[DFT (PBEsol)] iron diarsenide, (100) film, about 10 Å thick, with P for the outermost As: density of states within about 0.2 eV of the Fermi level = 0.510 states/eV per atom
[DFT (PBEsol)] (110) trichromium silicide surface in Fm3̄m, 8.0 Å film (remark: doubtful): density of states within about 0.2 eV of the Fermi level = 1.051 states/eV per atom, spin polarisation near the Fermi level = -6.79 %, largest spin moment on one atom = 1.564 μB
[DFT (LDA)] CrTaTe₄ in Pmn2₁, sheet, 1 layer: density of states within about 0.2 eV of the Fermi level = 0.321 states/eV per atom, spin polarisation near the Fermi level = -29.76 %, largest spin moment on one atom = 2.878 μB
[DFT (PBEsol)] PdNiSi2 in P4mm, (110) surface, 9.1 Å film: density of states within about 0.2 eV of the Fermi level = 0.257 states/eV per atom
[DFT (LDA)] MoReS₄ in Cm, sheet, 1 layer: density of states within about 0.2 eV of the Fermi level = 0.509 states/eV per atom
[DFT (PBEsol)] Co₂NiAl in I4/mmm: density of states within about 0.2 eV of the Fermi level = 1.211 states/eV per atom, mean Fermi velocity = 2.231 10⁵ m/s, spin polarisation near the Fermi level = -68.52 %, largest spin moment on one atom = 1.293 μB
[DFT (PBEsol)] HfNb₂CN₂ in P3̄m1: density of states within about 0.2 eV of the Fermi level = 0.360 states/eV per atom
[DFT (PBEsol)] (110) WGeSi surface in I4mm, 11.6 Å film: density of states within about 0.2 eV of the Fermi level = 0.605 states/eV per atom
[DFT (r2SCAN)] (100) tetragonal diiron arsenide surface in P4/nmm, 5.5 Å film: density of states within about 0.2 eV of the Fermi level = 0.534 states/eV per atom, spin polarisation near the Fermi level = -27.30 %, largest spin moment on one atom = 2.865 μB
[DFT (PBEsol)] CrB-type CaSi in Cmcm, (001) surface, 3.9 Å film: density of states within about 0.2 eV of the Fermi level = 1.222 states/eV per atom
[PBEsol+D3(BJ)] beta-SrSi2 in I41/amd, (110) surface, 10.9 Å film: density of states within about 0.2 eV of the Fermi level = 0.399 states/eV per atom
[DFT (PBEsol)] (110) TiTaSi₄ surface in F222, 4.1 Å film (remark: doubtful): density of states within about 0.2 eV of the Fermi level = 0.690 states/eV per atom